Within DFT-PBEsol, Pt2NiCu5 (C2/m) is found to have a density of 12.76 g/cm³, a mean distance to the nearest neighbour of 2.524 Å, a lattice constant a of 5.295 Å, a lattice constant b of 8.598 Å, a lattice constant c of 5.048 Å and a β of the conventional cell of 119.8 °.
Ag3AuCd2Ge2S4Se4 (C2) was studied in DFT-HSE06, where its density equals 5.527 g/cm³, its mean distance to the nearest neighbour equals 2.385 Å, its lattice constant a equals 8.217 Å, its lattice constant b equals 12.10 Å, its lattice constant c equals 8.070 Å and its β of the conventional cell equals 91.27 °.
YSc2Sn4 (Immm) was studied in DFT-PBEsol, where its density equals 6.239 g/cm³, its mean distance to the nearest neighbour equals 2.941 Å, its lattice constant a equals 4.143 Å, its lattice constant b equals 4.189 Å, its lattice constant c equals 20.05 Å and its mean distance from the Sn site to its first shell of neighbours equals 2.908 Å.
Ta6HfRu (Pmmm) was studied in DFT-r2SCAN, where its density equals 15.92 g/cm³ and its mean distance to the nearest neighbour equals 2.819 Å.
Within DFT-r2SCAN, MnTiBr6 (R-3) is found to have a density of 4.446 g/cm³, a mean distance to the nearest neighbour of 2.540 Å, a lattice constant a of 6.523 Å, a lattice constant c of 17.70 Å and a mean distance from the Br site to its 2 nearest neighbours of 2.598 Å.
Within r2SCAN+rVV10, MnPdPtO6 (P-31m) (remark: not the ground state) is found to have a density of 7.532 g/cm³, a mean distance to the nearest neighbour of 1.978 Å, a lattice constant a of 5.221 Å and a lattice constant c of 8.450 Å.
Ge1 Ir7 (Fm-3m) was studied in DFT-r2SCAN, where its density equals 20.69 g/cm³, its mean distance to the nearest neighbour equals 2.720 Å, its lattice constant a equals 7.693 Å and its mean distance from the Ir site to its 12 nearest neighbours equals 2.720 Å.
Within DFT-PBEsol, Cu4 In1 Pt1 (P-6m2) is found to have a density of 11.37 g/cm³, a mean distance to the nearest neighbour of 2.488 Å, a lattice constant a of 4.305 Å, a lattice constant c of 5.135 Å and a mean distance from the Cu site to its first shell of neighbours of 2.723 Å.
Hf4Ta4Ti7Mn (P-43m) was studied in DFT-PBEsol, where its density equals 10.85 g/cm³, its mean distance to the nearest neighbour equals 2.756 Å, its lattice constant a equals 6.540 Å and its mean distance from the Ti site to its 8 nearest neighbours equals 2.857 Å.
AgAsF4 (Pmn21) was studied in DFT-PBEsol, where its density equals 5.591 g/cm³, its mean distance to the nearest neighbour equals 2.072 Å, its lattice constant a equals 3.401 Å, its lattice constant b equals 6.078 Å, its lattice constant c equals 7.438 Å and its mean distance from the As site to its 6 nearest neighbours equals 2.091 Å.
Hg1 Mg1 S5 Zn3 (Imm2) was studied in DFT-HSE06, where its density equals 4.469 g/cm³, its mean distance to the nearest neighbour equals 2.387 Å, its lattice constant a equals 3.925 Å, its lattice constant b equals 3.924 Å, its lattice constant c equals 28.05 Å and its mean distance from the S site to its 4 nearest neighbours equals 2.414 Å.
Au2 In1 Sn1 (Pmmn) (initial structure: P21/m) was studied in DFT-PBEsol, where its density equals 11.80 g/cm³, its mean distance to the nearest neighbour equals 2.805 Å, its lattice constant a equals 4.244 Å, its lattice constant b equals 5.596 Å, its lattice constant c equals 7.432 Å and its shortest distance from Au to another atom equals 2.783 Å.
Cr1 N4 Nb1 V2 (I-4m2) was studied in DFT-r2SCAN, where its density equals 6.560 g/cm³, its mean distance to the nearest neighbour equals 2.075 Å, its lattice constant a equals 4.272 Å, its lattice constant c equals 8.399 Å and its mean distance from the V site to its 6 nearest neighbours equals 2.118 Å.
S3 Se6 Sn5 Te1 (P3m1) was studied in rev-vdW-DF2, where its density equals 5.537 g/cm³, its mean distance to the nearest neighbour equals 2.713 Å, its lattice constant a equals 3.829 Å, its lattice constant c equals 30.51 Å and its mean distance from the Sn site to its 6 nearest neighbours equals 2.728 Å.
Al1 Ga2 N2 P1 (Imm2) was studied in DFT-r2SCAN, where its density equals 4.547 g/cm³, its mean distance to the nearest neighbour equals 1.989 Å, its lattice constant a equals 3.391 Å, its lattice constant b equals 10.14 Å, its lattice constant c equals 4.789 Å and its mean distance from the Ga site to its 3 nearest neighbours equals 2.003 Å.
Experimentally, PdS (tetragonal, P42/m) has a density of 6.7 g/cm³ (298 K). Within DFT-r2SCAN, PdS (P63/mmc) is found to have a density of 7.074 g/cm³, a mean distance to the nearest neighbour of 2.533 Å, a lattice constant a of 3.604 Å, a lattice constant c of 5.778 Å and a mean distance from the S site to its 6 nearest neighbours of 2.533 Å.
Within DFT-r2SCAN, Al4 Cd1 Ir4 Rh4 Sc3 (P-43m) is found to have a density of 10.69 g/cm³, a mean distance to the nearest neighbour of 2.684 Å, a lattice constant a of 6.203 Å and a mean distance from the Sc site to its 8 nearest neighbours of 2.685 Å.
O1 V6 (P-31m) was studied in DFT-r2SCAN, where its density equals 6.171 g/cm³, its mean distance to the nearest neighbour equals 1.984 Å, its lattice constant a equals 4.646 Å, its lattice constant c equals 4.630 Å and its mean distance from the V site to its first shell of neighbours equals 1.984 Å.
Se6 Te1 V2 (P-31m) was studied in r2SCAN+D3(BJ), where its density equals 5.729 g/cm³, its mean distance to the nearest neighbour equals 2.555 Å, its lattice constant a equals 6.426 Å, its lattice constant c equals 5.701 Å and its mean distance from the V site to its 6 nearest neighbours equals 2.533 Å.
Within r2SCAN+rVV10, Hf3TiSe7Te (P3m1) is found to have a density of 6.942 g/cm³, a mean distance to the nearest neighbour of 2.655 Å, a lattice constant a of 3.731 Å, a lattice constant c of 25.08 Å and a mean distance from the Ti site to its 6 nearest neighbours of 2.676 Å.
Within r2SCAN+rVV10, Ba2 Cl2 Co1 O2 (I4/mmm) is found to have a density of 5.264 g/cm³, a mean distance to the nearest neighbour of 2.485 Å, a lattice constant a of 4.167 Å, a lattice constant c of 15.86 Å and a mean distance from the Ba site to its 4 nearest neighbours of 2.724 Å.
Within DFT-PBEsol, Co1 Fe6 Ni6 Pd1 Pt2 (Cm) is found to have a density of 11.03 g/cm³, a mean distance to the nearest neighbour of 2.481 Å, a lattice constant a of 10.22 Å, a lattice constant b of 5.096 Å, a lattice constant c of 8.800 Å and a β of the conventional cell of 125.2 °.
Within DFT-PBEsol, Ag2 Cu4 Pt3 Sn3 (P3m1) is found to have a density of 12.32 g/cm³, a mean distance to the nearest neighbour of 2.615 Å, a lattice constant a of 4.485 Å, a lattice constant c of 10.92 Å and a mean distance from the Pt site to its 14 nearest neighbours of 2.978 Å.
MoS₃ (molybdenum(VI) sulfide) (P-42₁m) was studied in DFT-PBEsol, where its density equals 3.232 g/cm³, its mean distance to the nearest neighbour equals 2.211 Å, its lattice constant a equals 9.139 Å, its lattice constant c equals 4.727 Å and its mean distance from the S site to its first shell of neighbours equals 2.221 Å.
Within DFT-r2SCAN, B3AlP3As (Pmm2) is found to have a density of 3.346 g/cm³, a mean distance to the nearest neighbour of 2.053 Å, a lattice constant a of 3.365 Å, a lattice constant b of 3.380 Å, a lattice constant c of 9.917 Å and a mean distance from the B site to its 4 nearest neighbours of 2.024 Å.
Ba1 Co4 In1 O7 (F-43m) was studied in DFT-r2SCAN, where its density equals 5.856 g/cm³, its mean distance to the nearest neighbour equals 2.023 Å, its lattice constant a equals 8.796 Å and its mean distance from the Co site to its 4 nearest neighbours equals 1.912 Å.
Within DFT-r2SCAN, Ca3 Ni1 O6 V1 (R-3c) is found to have a density of 4.216 g/cm³, a mean distance to the nearest neighbour of 2.060 Å, a lattice constant a of 9.192 Å, a lattice constant c of 10.52 Å and a mean distance from the V site to its 6 nearest neighbours of 1.931 Å.
Experimentally, Nb2 O6 Pb1 (phase not stated) has a density of 6.6 g/cm³ (298 K). Within DFT-r2SCAN, Nb2 O6 Pb1 (C2/c) is found to have a density of 6.830 g/cm³, a mean distance to the nearest neighbour of 1.922 Å, a lattice constant a of 17.16 Å, a lattice constant b of 4.924 Å, a lattice constant c of 5.628 Å and a β of the conventional cell of 90.82 °.
Ag1 Pb1 Sr1 (P-62m) was studied in DFT-r2SCAN, where its density equals 7.877 g/cm³, its mean distance to the nearest neighbour equals 3.148 Å, its lattice constant a equals 8.366 Å, its lattice constant c equals 4.202 Å and its mean distance from the Pb site to its 12 nearest neighbours equals 3.452 Å.
Within DFT-r2SCAN, Ru4CuAl5 (P4/mmm) is found to have a density of 7.565 g/cm³, a mean distance to the nearest neighbour of 2.556 Å, a lattice constant a of 3.014 Å, a lattice constant c of 14.56 Å and a mean distance from the Ru site to its 8 nearest neighbours of 2.575 Å.
Within DFT-PBEsol, Cu1 P1 Zr3 (Cmcm) is found to have a density of 6.445 g/cm³, a mean distance to the nearest neighbour of 2.552 Å, a lattice constant a of 3.681 Å, a lattice constant b of 10.85 Å, a lattice constant c of 9.504 Å and a mean distance from the P site to its 6 nearest neighbours of 2.516 Å.
Mg1 N4 Zr3 (Pm-3m) was studied in DFT-r2SCAN, where its density equals 6.289 g/cm³, its mean distance to the nearest neighbour equals 2.269 Å, its lattice constant a equals 4.538 Å and its mean distance from the Zr site to its 6 nearest neighbours equals 2.269 Å.